Computed values

Crystal & Symmetry & Method & Result \\
\hline
AlCuPd2 & No. 225 & DFT (r2SCAN) & states at the Fermi level per eV per atom of its element (Pd 4d) 0.29; states at the Fermi level per eV per atom of its element (Cu 3d) 0.11; states at the Fermi level per eV per atom of its element (Al 3p) 0.52 \\
CaCoY & No. 12 & DFT (r2SCAN) & states at the Fermi level per eV per atom of its element (Ca 3d) 0.33; states at the Fermi level per eV per atom of its element (Y 4d) 0.74; states at the Fermi level per eV per atom of its element (Co 3d) 0.35 \\
La2Ir4GaSb3 & P-4m2 & DFT (r2SCAN) & states at the Fermi level per eV per atom of its element (Sb 5p) 0.26 \\
Ge4Sr3 & No. 71 & DFT (r2SCAN) & states at the Fermi level per eV per atom of its element (Sr 4d) 0.36; states at the Fermi level per eV per atom of its element (Ge 4s) 0.062; states at the Fermi level per eV per atom of its element (Ge 4p) 0.33 \\
Au2Ba2PSn & No. 187 & DFT (r2SCAN) & states at the Fermi level per eV per atom of its element (Ba 5d) 0.37; states at the Fermi level per eV per atom of its element (Au 5d) 0.13; states at the Fermi level per eV per atom of its element (Sn 5s) 0.025; states at the Fermi level per eV per atom of its element (Sn 5p) 1.63; states at the Fermi level per eV per atom of its element (P 3p) 0.080 \\
BaIn5Sc4 & No. 123 & DFT (r2SCAN) & states at the Fermi level per eV per atom of its element (Ba 5d) 0.66; states at the Fermi level per eV per atom of its element (Sc 3d) 0.92; states at the Fermi level per eV per atom of its element (In 5s) 0.054; states at the Fermi level per eV per atom of its element (In 5p) 0.26 \\
In2PdPt & No. 225 & DFT (r2SCAN) & states at the Fermi level per eV per atom of its element (Pd 4d) 0.21; states at the Fermi level per eV per atom of its element (Pt 5d) 0.23; states at the Fermi level per eV per atom of its element (In 5s) 0.078; states at the Fermi level per eV per atom of its element (In 5p) 0.26 \\
Al5MgPt & No. 123 & DFT (r2SCAN) & states at the Fermi level per eV per atom of its element (Pt 5d) 0.15; states at the Fermi level per eV per atom of its element (Al 3p) 0.24 \\
Fe3NbV2 & No. 123 & DFT (r2SCAN) & states at the Fermi level per eV per atom of its element (Nb 4d) 0.75; states at the Fermi level per eV per atom of its element (V 3d) 0.61; states at the Fermi level per eV per atom of its element (Fe 3d) 0.61 \\
GaSiTe4 & I-4 & r2SCAN+rVV10 & states at the Fermi level per eV per atom of its element (Ga 4s) 0.017; states at the Fermi level per eV per atom of its element (Ga 4p) 0.10; states at the Fermi level per eV per atom of its element (Si 3p) 0.078; states at the Fermi level per eV per atom of its element (Te 5s) 0.014; states at the Fermi level per eV per atom of its element (Te 5p) 1.34 \\
Y5PtGa2 & I4/mcm & DFT (r2SCAN) & states at the Fermi level per eV per atom of its element (Y 4d) 0.87; states at the Fermi level per eV per atom of its element (Pt 5d) 0.16; states at the Fermi level per eV per atom of its element (Ga 4s) 0.015; states at the Fermi level per eV per atom of its element (Ga 4p) 0.38 \\
AgGa6Sr & No. 123 & DFT (r2SCAN) & states at the Fermi level per eV per atom of its element (Sr 4d) 0.29; states at the Fermi level per eV per atom of its element (Ag 4d) 0.037; states at the Fermi level per eV per atom of its element (Ga 4s) 0.055; states at the Fermi level per eV per atom of its element (Ga 4p) 0.22 \\
MgMo2Si2 & No. 127 & DFT (r2SCAN) & states at the Fermi level per eV per atom of its element (Mo 4d) 0.30; states at the Fermi level per eV per atom of its element (Si 3p) 0.039 \\
PdPt3Si4Sr2 & No. 115 & DFT (r2SCAN) & states at the Fermi level per eV per atom of its element (Sr 4d) 0.42; states at the Fermi level per eV per atom of its element (Pd 4d) 0.30; states at the Fermi level per eV per atom of its element (Pt 5d) 0.26; states at the Fermi level per eV per atom of its element (Si 3p) 0.42 \\
Y3RhPd2In3 & P-62m & DFT (r2SCAN) & states at the Fermi level per eV per atom of its element (Y 4d) 1.09; states at the Fermi level per eV per atom of its element (Rh 4d) 0.60; states at the Fermi level per eV per atom of its element (Pd 4d) 0.16; states at the Fermi level per eV per atom of its element (In 5s) 0.027; states at the Fermi level per eV per atom of its element (In 5p) 0.76 \\
AlCV2 MAX phase & No. 194 & DFT (r2SCAN) & states at the Fermi level per eV per atom of its element (V 3d) 1.08; states at the Fermi level per eV per atom of its element (Al 3p) 0.096; states at the Fermi level per eV per atom of its element (C 2p) 0.042 \\